First-principles data

LAK + defect scattering theory predicts that Mo-site Ni in tetragonal MoSi2 (I4/mmm, No. 139) (remark: not checked against measurements; only the initial slope, as a whole at.% may add far less) has a direction-averaged residual resistivity per atomic percent in the dilute limit of 93.5 μΩ cm per at.%.
LAK + defect scattering theory gives interstitial Cl in trigonal Pt2Al3 (P-3m1, No. 164) (remark: not checked against measurements; a host atom left its site as it relaxed; spin-orbit coupling would change it) a direction-averaged residual resistivity per atomic percent in the dilute limit of 43.7 μΩ cm per at.%.
r2SCAN + defect scattering theory predicts that interstitial O in CuAl2 (I4/mcm) (remark: not checked against measurements) has a direction-averaged residual resistivity per atomic percent in the dilute limit of 8.34 μΩ cm per at.%, a Δρ0,a/c in the dilute limit of 9.01 μΩ cm per at.% and a residual resistivity increase per at.% of defects along [001], dilute limit of 6.98 μΩ cm per at.%.
RPBE + defect scattering theory predicts that interstitial Fe in CoSi2 (Fm-3m) (remark: not checked against measurements) has a dρ_0/dc (c → 0) of 8.62 μΩ cm per at.%.
r2SCAN + defect scattering theory predicts that interstitial F in cubic Mo (Im-3m, No. 229) has a dρ_0/dc (c → 0) of 8.10 μΩ cm per at.%.
LAK + defect scattering theory predicts that Si-site Ni in orthorhombic ZrSi2 (Cmcm, No. 63) (Wyckoff 4c site of Si, shortest interatomic distance 2.60 Å (to Si)) (remark: not checked against measurements; may not be converged with the cell's size) has a direction-averaged residual resistivity per atomic percent in the dilute limit of 35.8 μΩ cm per at.%.
LAK + defect scattering theory gives a substitutional Ag atom in cubic W (Im-3m, No. 229) (remark: spin-orbit coupling would change it) a dρ_0/dc (c → 0) of 15.4 μΩ cm per at.%.
RPBE + defect scattering theory predicts that Cu on the Al site in monoclinic CuAl (C2/m, No. 12) (Al site, Wyckoff position 2d, β = 125°) (remark: not checked against measurements) has a direction-averaged residual resistivity per atomic percent in the dilute limit of 2.62 μΩ cm per at.%.
RPBE + defect scattering theory gives substitutional O (O_Al) in the off-centre configuration in cubic PtAl (P213, No. 198) (remark: not checked against measurements; only the initial slope, as a whole at.% may add far less; spin-orbit coupling would change it) a dρ_0/dc (c → 0) of 129 μΩ cm per at.%.
RPBE + defect scattering theory predicts that Ni-site Co in cubic NiAl (Pm-3m, No. 221) (remark: not checked against measurements; it's magnetic in only some functionals) has a dρ_0/dc (c → 0) of 1.62 μΩ cm per at.%.
RPBE + defect scattering theory predicts that Pt on the Si site in tetragonal Pt2Si (I4/mmm, No. 139) (remark: not checked against measurements; spin-orbit coupling would change it) has a direction-averaged residual resistivity per atomic percent in the dilute limit of 21.7 μΩ cm per at.%.
r2SCAN + defect scattering theory gives a substitutional Sb atom in cubic Nb (Im-3m, No. 229) a dρ_0/dc (c → 0) of 5.79 μΩ cm per at.%.